DFT results

At the PBEsol level, LuCo2B2 in No. 139 shows an electron-phonon resistivity at 300 K of 12.3 μΩ-cm.

At the r2SCAN level, KZrSe2 in No. 194 shows a density of 4.69 g/cm^3, a formation energy with respect to competing phases of 14 meV/atom, a cohesive energy (E_coh) of 4.47 eV atom⁻¹ and a DOS(E_F) of 0.47 per eV per atom.

At the PBEsol with the coupling to phonons level, SrOs2P2 in No. 139 shows an electronic heat capacity coefficient γ_el of 5.97 mJ/(mol K²).

According to PBEsol, Pd2PtH2 in I-4m2 has a density of 13.17 g/cm^3 and a DOS(E_F) of 0.274 per eV per atom.

At the PBE0 level, Li3NbO4 in No. 5 shows a calculated E_g of 5.38 eV.

According to r2SCAN, Na2Ca3I8 in R-3m has a density of 3.60 g/cm^3, a formation energy with respect to competing phases of 22 meV/atom and a cohesive energy (E_coh) of 3.15 eV atom⁻¹.

According to a learned potential, which relaxed it where DFT didn't, La2NiI2 in No. 164 has a MLFF-relaxed volume of 33.59 A^3/atom, a formation energy from geometry optimization with a machine learning interatomic potential alone of -1.034 eV atom⁻¹ and a ML-predicted energy above hull at the ML-relaxed geometry of 97 meV/atom.

According to r2SCAN, vacancy-ordered double perovskite K2PdBr6 has an E_f of -1.11 eV atom⁻¹.

According to r2SCAN, A-type Y2O3 in No. 164 (temperature: 600) has a LTC in the direction of easiest heat flow at 600 K from the phonon Boltzmann equation at the r2SCAN level of 3.04 W/(m·K), a lattice thermal conductivity along the least conductive direction at 600 K (BTE, r2SCAN) of 3.03 W/(m·K), a ratio of largest to smallest principal lattice thermal conductivity at 600 K from the phonon Boltzmann equation at the r²SCAN level of 1.00, an average lattice thermal conductivity κ_L at 600 K without isotope scattering (Boltzmann transport equation, r2SCAN) of 3.04 W/(m·K), a ⟨Γ/ω⟩ (phonon BTE, r2SCAN, 600 K) of 7.6 % and an off-diagonal share of the lattice thermal conductivity at 600 K from r2SCAN Boltzmann transport of 17 %.

At the PBE level, LiMg2In in No. 139 shows an average volume per atom of 21.5 A^3/atom.

According to r2SCAN, LaAgAu2In4 in No. 123 has a calculated E_g of 0.00 eV.

At the r²SCAN+rVV10 with independent particles and G0W0's gap, where absorption reaches 1 per μm level, NaBa3SiSb in No. 31 shows an optical absorption edge taken at α = 1 μm⁻¹ of 0.69 eV.

At the r2SCAN level, Ra3Ga2N4 in Pnna (remark: without LO-TO splitting) shows a highest-frequency Γ mode without LO–TO splitting of 598 cm^-1.

According to r2SCAN, ScCoH3 in Cmcm has a largest site-resolved magnetic moment of 0.87 μ_B, a saturation magnetization of 0.00 T and an E(lowest non-FM order) − E(FM) of -124.8 meV per magnetic atom.

According to r2SCAN, Na2TeO3 in No. 8 has an E_f of -1.57 eV atom⁻¹. In experiments on Na2TeO3 (P21/c), the formation enthalpy is -1003 kJ/mol, or -1.733 eV/atom.

According to r2SCAN, ScPtZn in No. 107 has a density of 10.18 g/cm^3, a cohesive energy (E_coh) of 4.64 eV atom⁻¹ and a DOS(E_F) of 0.341 per eV per atom.

At the r²SCAN+rVV10 level, Pd3S in No. 63 shows an average volume per atom of 15.5 A^3/atom.

According to r²SCAN+rVV10, LiPbSb2 in No. 129 has a density of 7.29 g/cm^3, a cohesive energy (E_coh) of 2.75 eV atom⁻¹ and a DOS(E_F) of 0.386 per eV per atom.

According to HSE06, AcBiO2Se in Cm has a calculated E_g of 2.57 eV.

At the r2SCAN level, LuYBi2 in R-3m shows an E_f of -1.02 eV atom⁻¹.

At the r²SCAN+D3 level, Na2BeH4 in No. 70 shows an average volume per atom of 10.7 A^3/atom.

According to time-dependent LDA, BaMgS4 in No. 14 has a main EELS peak energy (TDDFT) of 22.2 eV.

At the r2SCAN level, Pt3In2S2 in No. 166 shows a density of 10.77 g/cm^3, a cohesive energy (E_coh) of 4.45 eV atom⁻¹ and a DOS(E_F) of 0.308 per eV per atom.

According to r2SCAN, TiTc3 in No. 225 has a calculated E_g of 0.00 eV.